Simulation summary

3C-carborundum [No. 216], manganese-for-carbon substitution by DFT-HSE06 -> nearest-neighbour Mn–C distance, charge state +2 2.07 Å, manganese displacement from the lattice site in the +2 charge state 1.46 Å, nearest-neighbour Mn–Si distance, charge state +1 2.15 Å, manganese displacement from the lattice site in the +1 charge state 1.07 Å, nearest-neighbour Mn–Si distance, charge state 0 2.10 Å, manganese displacement from the lattice site in the 0 charge state 1.13 Å